Formula; Symmetry; Case; Functional; Cell volume per atom [Å³/atom]
orthorhombic Li9BiSb2; Immm; ε_biax = +1.5% in the (001) plane; r2SCAN; 18.4